bare CoSi2(111), ending in a Si-Co-Si trilayer, ordered monolayer of the amine C8H19N (R-NH2 → RNH2*, R = octyl), 3.28 molecules per nm², 2 per cell by BEEF-vdW on rev-vdW-DF2 geometries (remark: not checked against measurements) => ΔE_rxn per molecule (vs uncoated surface + gas, negative if favourable) -1.04 eV, work function of the surface without the monolayer 5.37 eV
gaseous Cu(dmap)2, name: bis(1-dimethylamino-2-propoxo)copper by G0W0@ωB97X-D3(BJ)//ωB97X-D3(BJ) (remark: not checked against measurements) => binding energy of occupied level 25, counted from the highest, with levels of like energy grouped 12.5 eV, binding energy of occupied level 26, counted from the highest, with levels of like energy grouped 12.7 eV, binding energy of occupied level 27, counted from the highest, with levels of like energy grouped 12.9 eV, binding energy of occupied level 28, counted from the highest, with levels of like energy grouped 13.1 eV, binding energy of occupied level 29, counted from the highest, with levels of like energy grouped 13.3 eV, binding energy of occupied level 30, counted from the highest, with levels of like energy grouped 13.3 eV
amorphous HfO2 with 6.7 F per nm², surface Hf atom (bonded to 5 O, F and H; 3.4 Å below the adsorbate-free surface's top heavy atom) beside intact adsorbed SiHMe3, coverage 0.84 per nm² by r2SCAN on r2SCAN+rVV10 geometries (remark: one small patch, and a learned potential made the glass; the surface is metastable, as it has a lower form) => ground-state Bader charge of Hf 2.62 e, atoms-in-molecules (AIM) charge on Hf with the core vacancy present and its charge counted 2.75 e
HfN (hafnium mononitride) [Fm3̄m, cubic], Ga diffusion by exchange with a vacancy, on Hf's site, paired with a vacancy of Hf, rich limits set by the pure elements or spontaneous vacancies, ignoring other compounds by PBEsol on r2SCAN geometries (remark: the same calculation in r2SCAN missed its lab check; diffusion in real samples may be far faster) => diffusion activation energy at the equilibrium vacancy concentration under Hf-rich conditions 5.39 eV, diffusion activation energy at the equilibrium vacancy concentration under N-rich conditions 3.49 eV
alpha-molybdic oxide, Cuᵢ center, with the pure elements as reservoirs by r2SCAN+rVV10 with HSE06 band edges (remark: a lower state may be missing; not checked against measurements) => formation energy with the Fermi level at midgap -0.68 eV, lowest-formation-energy charge state at midgap 2 e
cubic indium sesquioxide, Mg_{In}–Si_{In} complex, charge 0, C1 symmetry, local vibrational mode: the 4th highest of 6 found about its light atoms, mainly a stretch of O-Si by r²SCAN (remark: the structure may be metastable in r2SCAN; further local modes may be missing) => fraction of the mode's kinetic energy on one O atom 1.70 Å from the defect Si atom 0.42, kinetic energy distribution (KED) fraction for the Si atom in the defect 0.20, fraction of the mode's kinetic energy on one O atom 1.67 Å from the defect Si atom 0.14, kinetic energy fraction of the mode localized on an O atom near the defect 0.09, fraction of the mode's kinetic energy on one O atom 1.69 Å from the defect Si atom 0.04
WC (tungsten monocarbide) [P6̄m2, hexagonal], Inᵢ center by PBEsol on r2SCAN geometries (remark: not checked against measurements; it pushes an atom of C off its site) => E_sol(In) vs. bulk In 14.14 eV
a-InGaZnO (In:Ga:Zn = 3:2:1), In atom (with a share of the trapped electrons; neighbours O at 2.15, 2.17, 2.29 and 2.44 Å; nearest metal Zn at 2.75 Å; 3.81 Å from the defect) at interstitial H (charge -1; as a hydroxyl; nearest metals Zn at 2.4 Å, Ga at 2.4 Å, Ga at 2.5 Å, Ga at 2.7 Å and In at 2.9 Å) by HSE06 ΔSCF on r2SCAN geometries (remark: not checked against measurements; a learned potential made the glass; metals trap two of the electrons, and in HSE06 such forms are almost never as stable as charge +1; includes a lasting rearrangement of the glass; without the cell's charged background, about 0.2 eV higher per unit of positive charge) => indium 3d core-level binding energy minus its mean value in the film without defects -0.03 eV
polar orthorhombic Hf₀.₅Zr₀.₅O₂ (space group 29) with a cation-site Sn fraction of 6.25%, clamped to the polar phase's (001) plane at -2% biaxial strain, in its own lowest orientation, one quasi-random Hf15Zr15Sn2O64 cell by r2SCAN+rVV10 (remark: not checked against measurements) => shortest axis of the pseudocubic unit cell 4.936 angstrom, intermediate pseudo-cubic cell parameter 5.150 angstrom, longest pseudocubic axis 5.274 angstrom
W at the coincidence-lattice interface between Cu(111) and Si-terminated 3C-SiC(111), most stable site, one solute atom per 0.72 nm², matched at 13:9 surface cells, rotated by 13.9°, SiC strained by -1.4% and -1.4% by r²SCAN (remark: an idealized interface, with no sites tried inside the SiC) => closest W-C separation at the solute atom 2.48 angstrom, closest W-Cu separation at the solute atom 2.55 angstrom, closest W-Si separation at the solute atom 2.59 angstrom, W solute charge from Bader analysis 0.53 e, Hirshfeld magnetic moment of the W solute 0.00 μB, Voronoi volume of the W solute 12.7 Å^3
gaseous Zr(OiPr)4, name: tetraisopropoxozirconium by G0W0@ωB97X-D3(BJ)//ωB97X-D3(BJ) (remark: not checked against measurements) => binding energy of occupied level 7, counted from the highest, with levels of like energy grouped 13.4 eV, binding energy of occupied level 8, counted from the highest, with levels of like energy grouped 13.6 eV, binding energy of occupied level 9, counted from the highest, with levels of like energy grouped 13.8 eV, binding energy of occupied level 10, counted from the highest, with levels of like energy grouped 14.6 eV, binding energy of occupied level 11, counted from the highest, with levels of like energy grouped 15.2 eV, binding energy of occupied level 12, counted from the highest, with levels of like energy grouped 16.0 eV
Cu (copper) [Fm3̄m, cubic], pair of substitutional nickel (replacing copper) and interstitial hydrogen atoms, 108-site supercell, 1.55 Å apart, sharing 3 host neighbours, H beside 3 Cu by r²SCAN => minimum H-Cu distance 1.66 angstrom
In2O3 (Ia-3) with Se on 3.12% of the In sites (9.5×10²⁰ cm⁻³), periodic array of neutral dopants, site beside 6 O, at the undoped r2SCAN lattice, site symmetry 1, no spin-orbit coupling by r²SCAN (remark: not checked against measurements; another form is close in energy, and other methods may prefer it) => electron Fermi energy (EF − Ec) from the unperturbed host band structure at the same carrier concentration 1.207 eV, rigid-band density of states at the Fermi level of the undoped host at the same electron concentration 1.6e+21 per eV per cm³
Ge-terminated Si(001)-2×1, otherwise clean, reaction AsH* → As* + H* (decomposition of an adsorbed fragment; the group's H moves to a surface Ge atom that is bonded to its site) bridging neighbouring atoms of two dimers in one row (Ge and Ge), 2.36 nm² cell by HSE06-D3(BJ)//r2SCAN+rVV10 (remark: not checked against measurements) => reaction energy (to the product, at the best site found) -0.71 eV
amorphous InGaO_x (In/Ga = 1/5), Ga atom (bonded to 4 O; 3.66 Å from the defect) at an O vacancy (charge +2; the missing O was bonded to 3 Ga; nearest metals Ga at 1.6 Å, Ga at 2.4 Å, Ga at 3.1 Å, In at 3.3 Å and Ga at 3.6 Å) by r²SCAN (remark: such values missed their lab check; a learned potential made the glass; includes a lasting rearrangement of the glass; the sign means little, as η is near 1) => ⁷¹Ga C_Q -13.9 MHz, EFG asymmetry parameter η 0.95
CH₃OH* dissociation into CH₃* and OH* on Ru(0001) with 5.9 preadsorbed CO per nm², 1.02 nm² cell by r2SCAN+rVV10//rev-vdW-DF2 (remark: not checked against measurements) => reaction energy E_rxn, non-interacting separate adsorbates -0.90 eV
intermetallic IrAl [Pm3̄m, cubic], Brᵢ center, another low site, Br next to 2 Al and 4 Ir, 1.57 Å from the nearest ideal Al site by r²SCAN (remark: the real crystal is probably full of vacancies, unlike this ideal one; rough, from a coarse k-mesh) => relaxation volume 33.5 Å^3
cubic boron nitride, Mg_{B}–Hᵢ complex, charge -1, spin 1/2, about C3v symmetry, nucleus: N with 4 B at 1.56 to 1.59 Å, 3.14 Å from the atom with the most spin, mean of 3 alike by HSE06 (remark: this charge is never the stable one; the sign means little, as η is near 1) => ¹⁴N NQCC 0.14 MHz, EFG asymmetry parameter η 0.94
a-InGaZnO (In:Ga:Zn = 2:3:1), Ga atom (bonded to 5 O; 2.58 Å from the defect) at interstitial H (charge +1; as a hydroxyl; nearest metals Ga at 2.6 Å, Ga at 2.6 Å, In at 2.7 Å, Zn at 2.8 Å and Ga at 2.8 Å) by r²SCAN (remark: not checked against measurements; a learned potential made the glass; includes a lasting rearrangement of the glass; without the cell's charged background, about 0.2 eV higher per unit of positive charge; with the core hole its sign may differ) => Ga 1s binding energy shift without final-state effects, relative to the Ga average in the defect-free film -0.15 eV, initial-state Ga 1s core-level shift (CLS) from the same atom's binding energy in the pristine structure 0.25 eV
Ir (fcc) sigma-9 (114)[11̄0] symmetric tilt boundary containing Co, substituting for Ir 3.0 Å from the boundary plane, one solute atom per 1.25 nm² by r²SCAN (remark: this method missed its lab check) => E_seg relative to a substitutional site in bulk Ir (negative if bound) -0.22 eV
reaction Ru(Me-amd)(CO)* → Ru(CO)* + Me-amd* on Al/Ru-terminated RuAl(110), Me-amd: N,N'-dimethylacetamidinate by optB88-vdW//rev-vdW-DF2 (remark: the same calculation in rev-vdW-DF2 missed its lab check) => activation barrier relative to the adsorbed reactant 0.63 eV
AbC AcB-stacked antiparallel bilayer MgI₂, sites lettered from the bottom, anions in capitals by LDA (remark: not checked against measurements) => VBM relative to the vacuum level above -6.432 eV, CB edge position vs. top vacuum level -3.048 eV
hexagonal gallium(III) nitride, B_{Ga}–Gaᵢ complex, in its lowest form at each charge by DD-r2SCAN (remark: not checked against measurements) => relaxation volume in charge state 0 15.5 Å^3, slope of the defect formation energy versus biaxial strain in the (001) plane (tensile positive) for charge state 0 -291 meV/%, strain derivative of the defect formation energy for uniaxial stress along [100] (tensile strain positive), charge state 0, minimum over defect orientations -117 meV/%, strain derivative of the defect formation energy for uniaxial stress along [100] (tensile strain positive), charge state 0, maximum over defect orientations -60 meV/%
gas-phase dissociative electron attachment e⁻ + Ti(MeCp)H3 → Ti(MeCp)H2 + H⁻ by CCSD(T)//ωB97X-D3(BJ) (remark: not checked against measurements; some of this molecule's thresholds have a large triples correction) => Eth (thermochemical, 0 K) 1.79 eV